Q: What does HSE06 hybrid DFT give for the (001) face of CoAl4B2O10 (P21/c, monoclinic) (O termination above O and Al, from the bulk band edges)?
A: The electron affinity χ is 3.65 eV.

Task: estimate the r2SCAN meta-GGA result for the (10-11) face of high quartz (silica) (O termination above Si, from the bulk band edges).
Answer: electron affinity χ 1.84 eV
Experimentally, SiO2 (phase not stated) has an electron affinity of 0.9 eV.

Q: What does r2SCAN meta-GGA give for the (10-11) face of CsMgH3 (R-3m, rhombohedral) (half a plane of CsH termination above Cs, from the bulk band edges)?
A: The electron affinity χ is 0.52 eV.

Q: What does r2SCAN meta-GGA give for the (110) face of BiRuO4 (C2/c, monoclinic) (O termination above Ru, from the bulk band edges)?
A: The electron affinity χ is 5.51 eV.

Q: What does HSE06 hybrid DFT give for the (130) face of NaZn(SO4)F (C2/c, monoclinic) (2 O termination above OF, from the bulk band edges)?
A: The electron affinity χ is 1.96 eV.

Task: estimate the HSE06 hybrid DFT result for the (001) face of Cd3TeSe2 (Fdd2, orthorhombic) (half a plane of Cd termination above TeSe2, from the bulk band edges).
Answer: electron affinity χ 4.30 eV

Task: estimate the HSE06 hybrid DFT result for the (110) face of Ag2HgSiS4 (Pmn21, orthorhombic) (Hg termination above S, from the bulk band edges).
Answer: electron affinity χ 4.33 eV

Q: What does r2SCAN+rVV10 give for the (130) face of BaLa2Te4 (Cmcm, orthorhombic) (BaTe termination above 2 Te, from the bulk band edges)?
A: The electron affinity χ is 3.79 eV.

Task: estimate the HSE06 hybrid DFT result for the (010) face of chalcocyanite (copper(II) sulfate) (half a plane of Cu termination above O, from the bulk band edges).
Answer: electron affinity χ 5.32 eV

Q: What does HSE06 hybrid DFT give for the (010) face of NiS3O9 (Cc, monoclinic) (half a plane of Ni termination above O, from the bulk band edges)?
A: The electron affinity χ is 5.93 eV.

Q: What does HSE06 hybrid DFT give for the (010) face of Na2TiCl4 (Pbam, orthorhombic) (Cl termination above Ti, from the bulk band edges)?
A: The electron affinity χ is 1.85 eV.

Q: What does HSE06 hybrid DFT give for the (101) face of SrRuO4 (I41/a, tetragonal) (O termination above O, Ru and O, from the bulk band edges)?
A: The electron affinity χ is 5.71 eV.

Task: estimate the r2SCAN meta-GGA result for the (11-1) face of Ba2Pd(PO4)2 (C2/m, monoclinic) (O termination above P, O, O, O and Ba, from the bulk band edges).
Answer: electron affinity χ 6.17 eV

Task: estimate the HSE06 hybrid DFT result for the (111) surface of half-Heusler TiPtGe (F-43m) (ending in Ti over Pt, from the bulk band edges).
Answer: electron affinity χ 2.54 eV

Task: estimate the r2SCAN+U result for the (10-2) surface of Co2B2O5 (P-1) (ending in O over O and Co2B2O, from the bulk band edges).
Answer: electron affinity χ 2.70 eV

Task: estimate the HSE06 hybrid DFT result for the (100) surface of MgCdTe2 (Pmn21) (ending in MgCdTe2 over MgCdTe2, from the bulk band edges).
Answer: electron affinity χ 3.61 eV